{"compound": "V_O+H complex in a-InWO with In:W = 5:1", "system": "H bound to a pair of In atoms at distances of 1.80 and 2.01 Å, q = -1, no O closer to H than the one at 2.46 Å", "method": "DFT (r2SCAN)", "remark": "a learned potential made the glass; this method's wavenumbers just missed their lab check", "highest harmonic wavenumber of H [cm-1]": 1592, "Bader charge of H [e]": -0.45}